Simulation summary

## PdFe [Pm-3m]
PBE results
remark: not the ground state; without LO-TO splitting
maximum zone-center phonon frequency (no LO-TO splitting): 168 1/cm